Computed values

Calculations on WV2ReS8 (space group P-6m2, hexagonal) ([1-100], [0001] shear strain component = +3%) with PBE+D3(BJ) yield a near-Fermi-level density of states (DOS, window half-width ≈ 0.4 eV) of 0.501 states/eV per atom, a spin polarization near E<sub>F</sub> of -5.98 %, a max. atomic spin moment m<sub>s</sub> of 0.467 μB, an energy difference ΔE with respect to the unstrained lattice of 0.921 meV/atom and a shear stress component of 0.566 GPa.
With PBE+D3(BJ), we obtain for LiInI<sub>4</sub> (space group No. 164) a near-Fermi-level density of states (DOS, window half-width ≈ 0.4 eV) of 0.659 states/eV per atom.